Ca3ZnAl3Si2 [P-62m] was studied in DFT (r2SCAN), where its real part ε1 of the complex permittivity for 633 nm light equals -1.8 and its dielectric loss factor ε″ at 633 nm wavelength equals 27. Pd8CuP2 [C2/m] was studied in DFT (r2SCAN), where its optical reflectivity R at 450 nm equals 53 %, its optical reflectivity R at 550 nm equals 55 %, its optical reflectivity R at 633 nm equals 58 % and its optical reflectivity R at 650 nm equals 58 %.